magnesium vanadium oxide (MgVO<sub>3</sub>) (#63) / PET-OMat-S (machine-learned potential) (remark: without LO-TO splitting) / highest-frequency Γ mode without LO–TO splitting 950 1/cm